First-principles data

4H-silicon carbide, complex formed by a substitutional boron impurity at the silicon site and a substitutional chlorine impurity at the carbon site (B_Si–Cl_C), 4H polytype, charge +1, spin 1/2, on the hexagonal site of C and the quasi-cubic site of Si, about C1 symmetry, nucleus: Si with 4 C at 1.89 to 1.90 Å and 1 Si at 2.64 Å, 2.64 Å from the atom with the most spin by HSE (remark: the isotropic part lacks core polarization) => eigenvalue of A(²⁹Si) closest to zero -22.0 MHz, ²⁹Si hyperfine parameter A_2 (principal values ordered by magnitude) -22.3 MHz, largest-magnitude principal value of the ²⁹Si hyperfine tensor -26.0 MHz